Relaxed structures from a DFT study of the reaction Ru(Me-amd)2(CO)2* → Ru(CH3NC(CH3)NCH2)(Me-amd)(CO)2* + H* on Ru(0001) precovered with 5.0 H per nm²

They can include metastable forms and reference structures, such as a clean host or a free molecule. Learned potentials proposed many of the starting structures, and made any amorphous part.

A slab (H8Ru100), relaxed in rev-vdW-DF2 with the first 50 atoms held:
108
Lattice="13.5531 0 0 -6.7765 11.7373 0 0 0 25" pbc="T T F"
Ru 0 1.565 6
Ru 2.711 1.565 6
Ru 5.421 1.565 6
Ru 8.132 1.565 6
Ru 10.842 1.565 6
Ru -1.355 3.912 6
Ru 1.355 3.912 6
Ru 4.066 3.912 6
Ru 6.777 3.912 6
Ru 9.487 3.912 6
Ru -2.711 6.26 6
Ru 0 6.26 6
Ru 2.711 6.26 6
Ru 5.421 6.26 6
Ru 8.132 6.26 6
Ru -4.066 8.607 6
Ru -1.355 8.607 6
Ru 1.355 8.607 6
Ru 4.066 8.607 6
Ru 6.776 8.607 6
Ru -5.421 10.955 6
Ru -2.711 10.955 6
Ru 0 10.955 6
Ru 2.711 10.955 6
Ru 5.421 10.955 6
Ru 1.355 0.782 8.138
Ru 4.066 0.782 8.138
Ru 6.777 0.782 8.138
Ru 9.487 0.782 8.138
Ru 12.198 0.782 8.138
Ru 0 3.13 8.138
Ru 2.711 3.13 8.138
Ru 5.421 3.13 8.138
Ru 8.132 3.13 8.138
Ru 10.843 3.13 8.138
Ru -1.355 5.477 8.138
Ru 1.355 5.477 8.138
Ru 4.066 5.477 8.138
Ru 6.777 5.477 8.138
Ru 9.487 5.477 8.138
Ru -2.711 7.825 8.138
Ru 0 7.825 8.138
Ru 2.711 7.825 8.138
Ru 5.421 7.825 8.138
Ru 8.132 7.825 8.138
Ru -4.066 10.172 8.138
Ru -1.355 10.172 8.138
Ru 1.355 10.172 8.138
Ru 4.066 10.172 8.138
Ru 6.777 10.172 8.138
Ru -0.001 1.564 10.264
Ru 2.711 1.562 10.274
Ru 5.427 1.564 10.256
Ru 8.134 1.559 10.266
Ru 10.844 1.563 10.272
Ru -1.356 3.911 10.262
Ru 1.355 3.914 10.278
Ru 4.069 3.91 10.273
Ru 6.776 3.91 10.282
Ru 9.489 3.912 10.276
Ru -2.71 6.266 10.259
Ru -0.001 6.26 10.274
Ru 2.707 6.262 10.265
Ru 5.423 6.26 10.262
Ru 8.136 6.254 10.259
Ru -4.072 8.607 10.262
Ru -1.356 8.608 10.276
Ru 1.36 8.61 10.266
Ru 4.064 8.605 10.271
Ru 6.776 8.607 10.278
Ru -5.419 10.951 10.272
Ru -2.706 10.958 10.269
Ru 0.001 10.957 10.273
Ru 2.712 10.954 10.273
Ru 5.418 10.957 10.267
Ru 6.781 0.782 12.33
Ru 9.494 0.779 12.333
Ru 12.185 0.779 12.333
Ru 10.841 3.116 12.336
Ru 9.501 5.474 12.348
Ru -2.716 7.833 12.347
Ru 2.709 7.836 12.333
Ru 5.41 7.829 12.335
Ru -1.34 10.175 12.336
Ru 1.353 10.175 12.333
Ru 4.067 10.168 12.332
Ru 1.343 0.787 12.371
Ru 4.095 0.793 12.351
Ru -0.029 3.112 12.373
Ru 2.732 3.118 12.378
Ru 5.419 3.09 12.355
Ru 8.151 3.104 12.354
Ru -1.371 5.469 12.37
Ru 1.369 5.506 12.374
Ru 4.066 5.492 12.369
Ru 6.781 5.495 12.373
Ru 8.12 7.819 12.351
Ru 0.017 7.85 12.354
Ru -4.044 10.159 12.374
Ru 6.746 10.173 12.352
H 1.327 2.32 13.428
H -0.042 4.693 13.415
H 2.734 4.731 13.429
H 5.43 4.719 13.409
H 8.153 4.708 13.415
H -1.378 7.052 13.415
H 8.136 9.368 13.416
H -4.039 11.717 13.409
